First-principles data

When polar orthorhombic (Pca21) ZrO2 with Lu on 12.5% of the cation sites and Ta on 12.5% of the cation sites (stress-free, one quasi-random Zr24Lu4Ta4O64 cell) is calculated with r2SCAN+rVV10, the effective coordination number of oxygen is 3.3 and the mean interatomic distance from O to its bonded neighbors is 2.134 angstrom.